First-principles data

Formula  Case  Method  Remark  Effective activation Gibbs energy at 25 °C (maximum rise above the lowest preceding minimum, reactants included) [kJ/mol]
F⁻-mediated scission of the Si–O bond of Si(CH2NH2)(OH)2-OSiH3, a cluster model of a low-κ film or a silane monolayer, in water  3 additional explicit water molecules, 1 M etchant, associative pathway, not the lowest path found  LC-ωPBE-D3(BJ)/SMD//B3LYP-D4  this method missed its lab check  66.0